Formula  Space group  Functional  Formation enthalpy [eV per atom]
π-SmBO3  C2/c  r²SCAN  -3.33